compound & case & method & remark & result \\
\hline
dissociation of adsorbed Mo(NH$_3$)P(PF$_3$) into adsorbed Mo(NH$_3$)(PF$_3$) and P on Mo/N-terminated β-Mo$_2$N(001) & - & RPBE//rev-vdW-DF2 & - & energy barrier for the surface reaction from the adsorbed initial state 0.57 eV \\
elementary step HfF$_4$* → HfF$_3$* + F* on the Si-terminated (210) surface of HfSi (cell with b < c < a) & - & r2SCAN+rVV10//rev-vdW-DF2 & the same calculation in rev-vdW-DF2 missed its lab check & energy barrier for the surface reaction from the adsorbed initial state 0.93 eV; transition-state energy referenced to the vapor-phase reactant -1.77 eV \\
HCOOH* → HCOO* + H* on Mo(110) already carrying 10.7 × 10¹⁴ CO/cm² & surface cell area 1.12 nm² & RPBE//rev-vdW-DF2 & the reactant is unbound in this method, so this means little & energy barrier for the surface reaction from the adsorbed initial state 0.99 eV \\
the reaction [CH3][N]1[SiH2]2[N]([CH3])[C]12[CH3]* → [CH3][N]1[SiH]2[N]([CH3])[C]12[CH3]* + H* on Ni/Si-terminated NiSi(010) (axes b < a < c) & - & RPBE//rev-vdW-DF2 & a bond is so stretched that an adsorbate may be little more than its pieces & energy barrier for the surface reaction from the adsorbed initial state 0.15 eV \\
the reaction (CH3)2NNH2* → N(CH3)2* + NH2* on Ru(0001) precovered with 1.9 chd per nm² & 1.59 nm² cell, chd: 1,3-cyclohexadiene & rev-vdW-DF2 & this method missed its lab check on clean surfaces' barriers & energy barrier for the surface reaction from the adsorbed initial state 0.28 eV \\
dissociation of adsorbed (CH3)2NNH2 to adsorbed N(CH3)2 and NH2 on the Rh(111) surface with PF3 preadsorbed at a coverage of 3.0 nm⁻² & surface cell area 1.01 nm² & rev-vdW-DF2 & this method missed its lab check on clean surfaces' barriers; the layer rearranges into a higher form than its reference, and a lower one may exist & energy barrier for the surface reaction from the adsorbed initial state 0.71 eV; TS energy shift, covered minus clean surface, gas-referenced 0.00 eV \\
AlH(CH$_3$)$_2$* → AlH(CH$_3$)* + CH$_3$* on Al-terminated Al$_3$Ta(110) with 8.6 CH$_3$ nm⁻² preadsorbed & surface cell area 1.4 nm² & optB88-vdW//rev-vdW-DF2 & the same calculation in rev-vdW-DF2 missed its lab check on clean surfaces' barriers; an adsorbed state may be short-lived; the layer has a lower arrangement that the search missed; the surface itself rearranges; the layer rearranges into a higher form than its reference, and a lower one may exist; only an estimate, as no saddle converged; a reactant or product has no intact minimum & energy barrier for the surface reaction from the adsorbed initial state 0.68 eV \\
dissociation of AlH$_2$(hfac)* into AlH$_2$* and hfac* on Cu(111) & hfac: hexafluoroacetylacetonate & rev-vdW-DF2 & this method missed its lab check; a bond is so stretched that an adsorbate may be little more than its pieces; DFT didn't follow the whole path & energy barrier for the surface reaction from the adsorbed initial state 1.76 eV \\